Simulation summary

Within r²SCAN+rVV10, AlMeCl2 adsorbed on Si(111), with one H on each top Si atom (adsorbed as the whole molecule, 0.87 per square nanometre) is found to have a shortest bond from adsorbate Al to surface H of 1.91 Å, a largest change in Al-Cl bond length on adsorption of 0.025 Å, a largest change in Al-C bond length on adsorption of 0.007 Å and a largest change in C-H bond length on adsorption of 0.002 Å.